{"compound": "Hf3Zr3Ge2N", "space_group": "P31m, #157", "system": "SL with (m, n) = (1, 1)", "method": "hybrid DFT (HSE06)", "volume [Å³/atom]": 20.1}
{"compound": "CuPt-ordered AlGaAs2", "space_group": "R3m, #160", "method": "GFN1-xTB (tight binding)", "volume [Å³/atom]": 22.8}